First-principles data

| compound | symmetry | functional | calculated least direct gap [eV] |
|---|---|---|---|
| hexagonal Ba10O25V6 | P-6 | HSE06 | 3.68 |